Simulation summary

PBE+D3(BJ) predicts that In4Se3S [P3m1] ((0001) in-plane biaxial strain of -0.75%) has an ε_⊥ (normal to the (0001) plane) of 0.507 %.

DFT-PBEsol gives Sn3SiGe5C9 [P31m] ((0001) in-plane biaxial strain of +1%) an ε_⊥ (normal to the (0001) plane) of -0.295 %.

DFT-PBE gives ScLuO3 [P3m1] ((0001) in-plane biaxial strain of +2.4%) an ε_⊥ (normal to the (0001) plane) of -2.724 %.

DFT-PBEsol predicts that CrMoCN [P3m1] ((0001) in-plane biaxial strain of +2%) has an ε_⊥ (normal to the (0001) plane) of -2.164 %.

DFT-PBE predicts that Hg2SSe [P3m1] (-2% biaxial strain in the (0001) plane) has an ε_⊥ (normal to the (0001) plane) of 1.648 %.

DFT-PBE gives Zn5Ge [R32] (+2.25% biaxial strain in the (0001) plane) an ε_⊥ (normal to the (0001) plane) of -4.599 %.

DFT-PBE gives TaNb2C3 [P-3m1] ((0001) in-plane biaxial strain of +1.6%) an ε_⊥ (normal to the (0001) plane) of -1.140 %.

r2SCAN+rVV10 predicts that 2H graphite (C) ((0001) in-plane biaxial strain of +3%) has an ε_⊥ (normal to the (0001) plane) of 0.640 %.